Computed values

compound	symmetry	case	functional	remark	result
amorphous In-Ga-Zn-O (In:Ga:Zn = 1:3:6)	-	O atom (neighbours Ga at 1.85 Å (which has 3 O), Zn at 1.99 Å (4 O), In at 2.17 Å (5 O); 2.41 Å from the defect) at an O vacancy (charge 0; the missing O was bonded to 1 In, 2 Ga and 1 Zn; nearest metals Ga at 1.7 Å, Ga at 1.7 Å, Zn at 1.8 Å, In at 2.7 Å and Ga at 3.2 Å)	r2SCAN with half a core hole	such values missed their lab check; a learned potential made the glass	O K-edge onset energy relative to that of the same atom in the defect-free cell -0.45 eV; O K-edge XANES centroid shift (same atom, with defect minus without) -0.20 eV
wurtzite ZnO	P6_3mc	vacancy-Al pair (v_Zn–Al_Zn), charge 0, spin 1/2, about C1 symmetry, nucleus: Zn with 4 O at 1.94 to 2.00 Å, 2.0 Å from the atom with the most spin	HSE06	the isotropic part lacks core polarization	smallest-magnitude principal value of the ⁶⁷Zn hyperfine tensor -16.5 MHz; zinc-67 hyperfine interaction along the principal axis of intermediate coupling strength -17.3 MHz; ⁶⁷Zn A-tensor principal value (largest by magnitude) -22.1 MHz
gas-phase reaction [Ga(NCO)3]2 → 2 Ga(NCO)3	-	-	a collision-limit estimate on ωB97M(2)//PBE0-D3(BJ)	not checked against measurements	log10(k∞,max/s⁻¹) at 200 °C 1.2; log10(k∞,max/s⁻¹) at 300 °C 4.3; log10(k∞,max/s⁻¹) at 400 °C 6.4
SiCl(CH3)2* fragmentation step giving SiClCH3* + CH3* on an Cu(111) slab	-	-	rev-vdW-DF2	-	d(Si–C) at the transition state for the bond being cleaved 2.81 Å; magnitude of the imaginary vibrational wavenumber at the saddle point, slab kept rigid 70 cm^-1; q_Bader(ads) at the TS -0.04 e; ΔE_ZPE‡ for the forward reaction -0.05 eV
adsorbate-free anatase TiO2(101)	-	ordered monolayer of the thiol C11H24OS (R-SH → RS* + H*, R = 11-hydroxyundecyl, H* on a surface anion), 2.58 molecules per nm², 1 per cell	rev-vdW-DF2	protons moved, so the layer isn't quite the equation's product	total number of gauche linkages in the tails 0 per cell; mean number of surface anchoring bonds 1 per molecule; S_ads–Ti_surf bond distance 2.73 Å
Cl-passivated Ge(001)-(2×1)	-	reaction H(g) + Cl* → HCl(g) (abstraction by a radical) at a surface Ge atom, 2.56 nm² cell	r2SCAN+rVV10	not checked against measurements	adsorption energy prior to reaction, negative for binding -0.07 eV; E_rxn (separated products vs. separated reactants) -0.93 eV; reaction energy from separated reactants to adsorbed products, before desorption -1.16 eV; E_des of the gaseous product 0.24 eV
dissociative electron attachment to gas-phase MnBr3 yielding MnBr2⁻ + Br	-	-	ωB97M-V//ωB97X-D3(BJ)	not checked against measurements	0 K thermochemical threshold energy -0.72 eV
CH2CCCHCHC* on Ir(211)	-	-	RPBE//rev-vdW-DF2	the same calculation in rev-vdW-DF2 missed its lab check	formation energy w.r.t. CH4(g) + H2(g) 7.42 eV
amorphous InGaZnO4 capped with amorphous SiO2	-	O atom (bonded to 1 H at 1.01 Å, 1 Ga at 1.97 Å and 2 In at 2.17 to 2.42 Å; bonded to the added H; 4.1 Å into the amorphous InGaZnO4 from the interface) at Sn on Ga's site with added H (charge +2; 3.1 Å into the amorphous InGaZnO4 from the interface) in a stack	HSE06 ΔSCF	atoms' shifts narrowly missed their lab check; one small model of the interface	O 1s BE shift (reference: mean peak position inside the amorphous InGaZnO4, defect absent) 2.30 eV
wurtzite AlN doped with Mg on 6.25% of cation sites and charge-compensated by vacancies on 2.08% of the N sites	-	stress-free, one quasi-random Al45Mg3N47 cell	PBEsol	-	√(C_33^D/ρ) 10.40 km s⁻¹
isolated H⁰–As⁰ atom pair	-	lowest electronic state found, head-on collision, by centre-of-mass energy	scalar-relativistic LDA	not checked against measurements	internuclear separation at closest approach for E = 1 eV 1.054 Å; internuclear separation at closest approach for E = 3 eV 0.991 Å; internuclear separation at closest approach for E = 10 eV 0.856 Å; internuclear separation at closest approach for E = 30 eV 0.676 Å; internuclear separation at closest approach for E = 100 eV 0.4533 Å; internuclear separation at closest approach for E = 300 eV 0.2918 Å
interstitial oxygen in amorphous InGaZnO4 quenched at 3 K/ps	-	at a site where it rests at charge 0 as a peroxide ion, with O bonded to Ga at 1.89 Å, In at 2.19 Å, and O bonded to Zn at 1.96 Å, In at 2.25 Å, Ga at 2.33 Å, Fermi level at the conduction band minimum, against ½O2	DD-PBE0	a learned potential made the glass; not checked against measurements, and a related check on crystals missed; a single hole may be bound too weakly; one site in one model	formation energy at charge -1 -0.20 eV
antipolar orthorhombic (Pbca) ZrO2 with Ce on 6.25% of the cation sites	-	clamped to the polar phase's (111) plane at -1% biaxial strain, in its own lowest orientation, one quasi-random Zr30Ce2O64 cell	PBEsol	not checked against measurements	total energy relative to the ferroelectric orthorhombic (Pca2_1) film -7.9 meV per formula unit
anatase polymorph of TiO2 with 1 O-site vacancy and substitution of 1 Ti by Be per 16 formula units	-	lowest arrangement found, stress-free, space group P1, the ideal anatase cell's axes a ≤ b	PBEsol	not checked against measurements; includes local shifts around the defects	mean polar off-centring of titanium along the a axis 0.007 Å; mean Ti polar displacement along the b axis 0.042 Å; mean polar displacement Δ_Ti along c 0.032 Å
amorphous In-Ga-Zn oxide (In:Ga:Zn = 5:1:3)	-	O atom (neighbours In at 2.09 Å (which has 5 O), In at 2.11 Å (5 O), In at 2.15 Å (5 O); 1.93 Å from the defect) at an O vacancy (charge +2; the missing O was bonded to 4 In; nearest metals In at 2.1 Å, In at 2.4 Å, In at 2.5 Å, In at 2.6 Å and Zn at 3.7 Å), 1 eV broadening, energy scale calibrated to ZnO's measured peak	r2SCAN with half a core hole	such values missed their lab check; a learned potential made the glass	O K-edge absorption onset at a cross section of 0.25 Mb 530.90 eV; O K-edge absorption centroid position in the 528–548 eV window 538.20 eV; O K-edge XAS peak position (1st of 3 peaks) 533.1 eV; O K-edge photoabsorption peak location (no. 2 of 3) 536.3 eV; O K-edge absorption peak energy (3rd of 3 peaks) 540.4 eV
ZrO2 (Pca2₁) doped with Ge at 6.25% of the cation sublattice	-	(111) film at -1% biaxial strain, one quasi-random Zr30Ge2O64 cell, single domain, axis 1 the long one and 3 along the polarization as counted from fluorite	r2SCAN+rVV10	not checked against measurements	e33 piezoelectric coefficient -2.25 C m⁻²; e31 piezoelectric coefficient -2.23 C m⁻²; e32 piezoelectric coefficient -2.44 C m⁻²; e15 piezoelectric coefficient -0.36 C m⁻²; e24 piezoelectric coefficient 0.99 C m⁻²